Computed values

formula  case  theory  remark  bond length averaged over the stretching bonds [angstrom]
OH-terminated α-cristobalite SiO₂(101) with 4.9 single Si-OH groups per nm²  band of the O-H stretch of OH bonded to Si (one mode per cell) at the reacting site after the step O-H* + SiMe3(NMe2) → O-SiMe3* + HNMe2, computational cell 1.6 nm² in area  HSE06-D3(BJ)  the product may have lower forms  0.958